According to hybrid DFT (HSE06), a H_i center in HfO2 [Pca2_1, No. 29] (N↑ − N↓ equivalent to 1 μB at q = 0 and 0 μB at q = -1, higher-lying local minimum at q = 0) (remark: one charge is never the lowest (negative U)) has an E(0/−) - E_VBM of 2.58 eV and an E_CBM - E(0/−) of 3.50 eV.

At the hybrid DFT (HSE06) level, P on Si's site next to a vacancy of N in beta-Si3N4 [P63/m] (in its lowest form at each charge) (remark: not checked against measurements) shows an E(2+/0) - E_VBM of 1.75 eV, a pressure coefficient of ε(+2/0) − E_V of -6 meV/GPa and a pressure dependence of the (+2/0) level depth below E_C, d(E_C − E_T)/dP of 20 meV/GPa.

At the G0W0 from r²SCAN + r²SCAN relaxation energies level, an As_Be center in bromellite (BeO) (remark: the host's gap may be too narrow; not converged with the cell's size; not checked against measurements) shows an E(+/0) - E_VBM of 6.09 eV and an E(0/−) - E_VBM of 6.85 eV.

According to hybrid DFT (HSE06), a Ni_i center in wurtzite CdS (remark: a lower state may be missing; less sure for a partly filled d or f shell; this method missed its lab check) has an E(2+/+) - E_VBM of 0.43 eV and an E_CBM - E(2+/+) of 1.79 eV.

At the r²SCAN+rVV10 with spin–orbit coupling level, Co on S's site in free-standing monolayer 2H-WS2 (remark: such values missed their lab check) shows an E(+/0) - E_VBM of 0.20 eV, an E_CBM - E(+/0) of 1.51 eV, a position of the +1/0 defect transition level relative to E_vac of -5.52 eV, an E(0/−) - E_VBM of 1.65 eV, an E_CBM - E(0/−) of 0.06 eV and a position of the 0/-1 defect transition level relative to E_vac of -4.07 eV.

At the hybrid DFT (HSE06) level, a Cu_Si center in 3C-SiC [F-43m, No. 216] (most stable configuration of each charge state) (remark: the spin is unsure; not checked against measurements) shows an E(0/−) - E_VBM of 1.38 eV, a pressure coefficient of ε(0/-1) − E_V of 3 meV/GPa and a pressure dependence of the (0/-1) level depth below E_C, d(E_C − E_T)/dP of -6 meV/GPa.

At the hybrid DFT (HSE06) level, Re_W in free-standing monolayer 2H-WSe2 (remark: such values missed their lab check) shows an E(+/0) - E_VBM of 1.19 eV, an E_CBM - E(+/0) of 0.88 eV, a position of the +1/0 defect transition level relative to E_vac of -4.28 eV, an E(0/−) - E_VBM of 1.96 eV, an E_CBM - E(0/−) of 0.12 eV and a position of the 0/-1 defect transition level relative to E_vac of -3.52 eV.

At the DFT (r2SCAN) level, a V_Si center in Si-I (total spin moment of 0 μB in the 0 charge state and 1 μB in the -1 charge state) (remark: the spin is unsure; this method missed its lab check) shows an E(0/−) - E_VBM of 0.55 eV and an E_CBM - E(0/−) of 0.22 eV.